Simulation summary

Compound & Symmetry & Case & Theory & Remark & Result \\
\hline
wurtzite GaN & P63mc & Zn on Ga's site next to a vacancy of N, charge +1, spin 1/2, about Cs symmetry & PBEsol on HSE06 geometries & this charge is never the stable one & net spin on all the Ga atoms 0.55 electrons; net spin on all the N atoms 0.37 electrons; net spin on all the Zn atoms 0.08 electrons \\
MgO & Fm-3m & Ga on Mg's site next to Na on Mg's site, charge -1, spin 1/2, about C2v symmetry & r²SCAN on HSE06 geometries & this charge is never the stable one & net spin on all the Ga atoms 0.38 electrons; net spin on all the Mg atoms 0.10 electrons; net spin on all the Na atoms 0.00 electrons; net spin on all the O atoms 0.51 electrons \\